Crystal, Symmetry, Method, Bulk modulus [GPa]
tetragonal Cs2Ba2PAs, P4mm, DFT-r2SCAN, 16